Simulation summary

Task: estimate the rev-vdW-DF2 result for hexagonal molybdenum vanadium selenide MoVSe4 (P-6m2, #187) ((0001) biaxial strain, ε = -2.25%).
Answer: lattice strain perpendicular to the (0001) planes 1.020 %

Task: estimate the PBEsol result for rhombohedral ZnSiN2 (R3m, #160) ((0001) biaxial strain, ε = -0.8%).
Answer: lattice strain perpendicular to the (0001) planes 0.415 %

Task: estimate the r2SCAN result for SnSi4C (P3m1) (+0.8% biaxial strain in the (0001) plane).
Answer: lattice strain perpendicular to the (0001) planes -0.310 %

Task: estimate the PBE+D3(BJ) result for rhombohedral ordered InSe0.75S0.25 (R3m, #160) ((0001) biaxial strain, ε = -0.8%).
Answer: lattice strain perpendicular to the (0001) planes 0.700 %

Q: What does PBE give for trigonal ordered Ga0.5Al0.5N (P3m1, #156) ((0001) biaxial strain, ε = -2%)?
A: The lattice strain perpendicular to the (0001) planes is 0.967 %.

Task: estimate the PBE+D3(BJ) result for trigonal NbWSe2Te2 (P3m1, #156) ((0001) biaxial strain, ε = -1%).
Answer: lattice strain perpendicular to the (0001) planes 0.463 %

Q: What does PBEsol give for trigonal indium gallium aluminum phosphide InGaAlP3 (P3m1, #156) ((0001) biaxial strain, ε = -2%)?
A: The lattice strain perpendicular to the (0001) planes is 1.112 %.

Q: What does LDA give for rhombohedral strontium cadmium iridium oxide Sr3CdIrO6 (R-3c, #167) ((0001) biaxial strain, ε = +0.8%)?
A: The lattice strain perpendicular to the (0001) planes is -0.540 %.

Task: estimate the PBE+D3(BJ) result for WMoSe4 (P-6m2) (-1.5% biaxial strain in the (0001) plane).
Answer: lattice strain perpendicular to the (0001) planes 0.608 %

Task: estimate the PBE+D3(BJ) result for TaSnSe4 (P-3m1) (-3% biaxial strain in the (0001) plane).
Answer: lattice strain perpendicular to the (0001) planes 1.683 %

Task: estimate the PBEsol result for rhombohedral Si5CGe4 (R3m, #160) ((0001) biaxial strain, ε = +3%).
Answer: lattice strain perpendicular to the (0001) planes -1.136 %

Q: What does PBE+D3(BJ) give for 1T-SnSe2 (P-3m1) (-1% biaxial strain in the (0001) plane)?
A: The lattice strain perpendicular to the (0001) planes is 1.074 %.

Q: What does PBEsol give for TaZrSi2 (R-3m) (+2% biaxial strain in the (0001) plane)?
A: The lattice strain perpendicular to the (0001) planes is -3.110 %.

Task: estimate the PBE+D3(BJ) result for trigonal ordered MoS1.5Se0.5 (P3m1, #156) ((0001) biaxial strain, ε = +3%).
Answer: lattice strain perpendicular to the (0001) planes -1.015 %

Task: estimate the rev-vdW-DF2 result for In2Al4N5Sb (P3m1) (-1% biaxial strain in the (0001) plane).
Answer: lattice strain perpendicular to the (0001) planes 0.363 %

Task: estimate the PBE result for hexagonal La2O3 (P-3m1, #164) ((0001) biaxial strain, ε = +1%).
Answer: lattice strain perpendicular to the (0001) planes -1.203 %